Simulation summary

compound	system	functional	remark	initial-state O 1s binding-energy shift (relative to its element's mean in the defect-free film) [eV]	initial-state O 1s binding-energy shift (relative to the same atom without the defect) [eV]
amorphous InGaZnO4	O atom (bonded to 2 In and 1 Zn; 2.89 Å from the defect) at an O vacancy (charge +2; the missing O was bonded to 1 In, 1 Ga and 2 Zn; nearest metals Zn at 1.9 Å, Ga at 2.1 Å, Zn at 2.5 Å, In at 3.0 Å and Ga at 3.1 Å)	r2SCAN	not checked against measurements; a learned potential made the glass; without the cell's charged background, about 0.2 eV higher per unit of positive charge; with the core hole its sign may differ	-0.79	0.27